Co8(HPO2Cl)(H2PO2)7Cl8·8H2O (P1) / r2SCAN+U+rVV10 / density 2.55 g/cm³ / energy above competing phases 31 meV/atom
As4 Hg1 In4 Se1 (R3m) / r2SCAN+rVV10 / magnetic moment 0.00 μB/atom
Sb2 Si2 Sr1 Y3 Zn2 (R-3m), (0001) surface plane / r²SCAN / surface energy 1.03 J/m2
Ge1 In2 K2 Se6 (Cc), (1 0 0) surface plane / r2SCAN+rVV10 (remark: may be polar) / surface energy 0.42 J/m2